DFT results

compound, symmetry, system, method, result
orthorhombic Cu2GeSe3, -, +0.5% (010) biaxial strain, HSE12s, E_strain 0.392 meV atom⁻¹; direction-averaged in-plane stress σ_ip (positive for tension) 0.576 GPa
Al4InP3As2, Imm2, -1.2% (001) biaxial strain, GGA-PBEsol, E_strain 2.271 meV atom⁻¹; direction-averaged in-plane stress σ_ip (positive for tension) -1.377 GPa
3R-GaSe, -, under uniaxial strain of +0.8% in the [11-20] direction, rVV10, E_strain 0.385 meV atom⁻¹; uniaxial stress σ (positive in tension) 0.596 GPa
Zn2Ag4Si2Se3S5, P1, under uniaxial strain of +1.5% in the [100] direction, GGA-PBEsol, E_strain 1.319 meV atom⁻¹; uniaxial stress σ (positive in tension) 1.327 GPa
RuSn2, I4/mcm, -1.6% biaxial strain in the (100) plane, PET-OMat-S (machine-learned potential), E_strain 7.033 meV atom⁻¹; direction-averaged in-plane stress σ_ip (positive for tension) -3.626 GPa
InAg2NaCl6, R3, -3% (0001) biaxial strain, WC, E_strain 6.077 meV atom⁻¹; direction-averaged in-plane stress σ_ip (positive for tension) -1.296 GPa
Ga2AgNaTe4, I-4, "(001) plane strained biaxially by -2.25%, remaining dimensions unchanged", WC, E_strain 8.886 meV atom⁻¹; direction-averaged in-plane stress σ_ip (positive for tension) -2.087 GPa
chalcopyrite AlAgSe2, I-42d, "ε = +2% along [100], all other strain components zero", GGA-PBEsol, E_strain 2.367 meV atom⁻¹; uniaxial stress σ (positive in tension) 1.561 GPa
chalcopyrite AlAgS2, -, -1.2% (001) biaxial strain, r²SCAN, E_strain 1.266 meV atom⁻¹; direction-averaged in-plane stress σ_ip (positive for tension) -0.796 GPa
wolframite-type WMgO4, P2/c, -0.8% (001) biaxial strain, PET-OMAD-S (machine-learned potential), E_strain 1.115 meV atom⁻¹; direction-averaged in-plane stress σ_ip (positive for tension) -2.058 GPa
beta-Si3N4, -, sheared by +2.25% between the [0001] and [1-100] axes, MACE-MPA-0 (machine-learned potential), E_strain 1.844 meV atom⁻¹; τ 2.476 GPa
Co2RuScC, P4/mmm, -1% (001) biaxial strain, PET-OMat-S (machine-learned potential), E_strain 3.206 meV atom⁻¹; direction-averaged in-plane stress σ_ip (positive for tension) -4.371 GPa
GaInZn4O7, P63/mmc, -3.6% (11-20) biaxial strain, GGA-PBEsol, E_strain 19.93 meV atom⁻¹; direction-averaged in-plane stress σ_ip (positive for tension) -7.197 GPa
Sn2Ir2Cd, P-3m1, +3% (0001) biaxial strain, CHGNet 0.3.0 (machine-learned potential), E_strain 5.262 meV atom⁻¹; direction-averaged in-plane stress σ_ip (positive for tension) 1.357 GPa
Al2GaIn2N5, R3m, "ε = +2% along [1-100], all other strain components zero", SevenNet-0 (machine-learned potential), E_strain 4.398 meV atom⁻¹; uniaxial stress σ (positive in tension) 5.356 GPa
Ge2Si, P-3m1, -0.75% (0001) biaxial strain, PET-MAD-S 1.6 (machine-learned potential), E_strain 1.284 meV atom⁻¹; direction-averaged in-plane stress σ_ip (positive for tension) -1.273 GPa